First-principles data

r2SCAN on r2SCAN+rVV10 geometries run on Ir(111) slab with a p(2×2) array of O adatoms in threefold fcc positions (¼ monolayer), surface Ir atom (bonded to H and 9 Ir, and to Si of the adsorbate; 1.1 Å below the adsorbate-free surface's top heavy atom; one of 3 alike) beside reacted trisilylamine (split into H4NSi3 (on Ir and O) and 5 × H (on Ir)), coverage 0.98 per nm² (remark: other products may be lower) finished: ground-state q_Bader(Ir) = -0.41 e, Bader charge of Ir with the core hole (hole charge included) = -0.53 e, range of initial-state Ir 4f7/2 core-level shifts among like atoms (max − min) = 0.27 eV